{"formula": "Zr6FeSb2", "sg": "P-62m", "case": "no spin", "xc": "r²SCAN", "G [GPa]": 61.3, "Young's modulus (Y) [GPa]": 157}
{"formula": "CeNi4B", "sg": "P6/mmm", "case": "no spin", "xc": "r²SCAN", "G [GPa]": 77, "Young's modulus (Y) [GPa]": 202}
{"formula": "SnHfLi", "sg": "P63/mmc", "xc": "r²SCAN", "G [GPa]": 66.8}
{"formula": "sodium trifluorostannate", "sg": "P63mc", "xc": "r²SCAN", "G [GPa]": 14, "Young's modulus (Y) [GPa]": 34}
{"formula": "CuCaN", "sg": "P42/mmc", "xc": "r²SCAN", "G [GPa]": 53, "Young's modulus (Y) [GPa]": 137}
{"formula": "ThCl2F2", "sg": "Cmcm", "xc": "r²SCAN+rVV10", "G [GPa]": 20.4, "Young's modulus (Y) [GPa]": 52}
{"formula": "WLi4O5", "sg": "I4/m", "xc": "r²SCAN", "G [GPa]": 76, "Young's modulus (Y) [GPa]": 178}
{"formula": "InAuPtDy", "sg": "F-43m", "xc": "PBE", "G [GPa]": 19.5, "Young's modulus (Y) [GPa]": 55}
{"formula": "W3VHf2", "sg": "R-3m", "xc": "PBE", "G [GPa]": 81.3, "Young's modulus (Y) [GPa]": 216}
{"formula": "CrRbO2", "sg": "R-3m", "xc": "PBE", "G [GPa]": 67, "Young's modulus (Y) [GPa]": 166}
{"formula": "rubidium dititanate", "sg": "C2/m", "xc": "r²SCAN+rVV10", "G [GPa]": 35.2, "Young's modulus (Y) [GPa]": 90.5}
{"formula": "Al3FeO6", "sg": "R32", "xc": "r²SCAN+U", "G [GPa]": 139.3, "Young's modulus (Y) [GPa]": 351}
{"formula": "Ga2NaH7", "sg": "R-3c", "xc": "r²SCAN", "G [GPa]": 4.2, "Young's modulus (Y) [GPa]": 10}
{"formula": "NaSiBO4", "sg": "I-4", "case": "no spin", "xc": "r²SCAN", "G [GPa]": 61, "Young's modulus (Y) [GPa]": 154}
{"formula": "BiTl2NaF6", "sg": "C2/c", "xc": "r²SCAN+rVV10", "G [GPa]": 16, "Young's modulus (Y) [GPa]": 41}
{"formula": "BaHgSn", "sg": "P63/mmc", "xc": "r²SCAN+rVV10", "G [GPa]": 26, "Young's modulus (Y) [GPa]": 65}
{"formula": "Pt2Sr", "sg": "Fd-3m", "xc": "r²SCAN", "G [GPa]": 54, "Young's modulus (Y) [GPa]": 143}
{"formula": "SnAgPd2", "sg": "Fm-3m", "xc": "r²SCAN", "G [GPa]": 26, "Young's modulus (Y) [GPa]": 74}
{"formula": "CoTa2ScB4", "sg": "Immm", "xc": "r²SCAN", "G [GPa]": 137.5, "Young's modulus (Y) [GPa]": 341}
{"formula": "TaLiS2", "sg": "P21/m", "xc": "r²SCAN", "G [GPa]": 52.2, "Young's modulus (Y) [GPa]": 129}
{"formula": "La2PI2", "sg": "P-3m1", "xc": "r²SCAN+rVV10", "G [GPa]": 15, "Young's modulus (Y) [GPa]": 38}
{"formula": "BaP3", "sg": "C2/m", "xc": "r²SCAN", "G [GPa]": 25, "Young's modulus (Y) [GPa]": 64}
{"formula": "AuIn2AsTe2", "sg": "C222", "xc": "r²SCAN+rVV10", "G [GPa]": 12, "Young's modulus (Y) [GPa]": 32}
{"formula": "antiperovskite TlY3C", "xc": "r²SCAN", "G [GPa]": 70.6, "Young's modulus (Y) [GPa]": 165}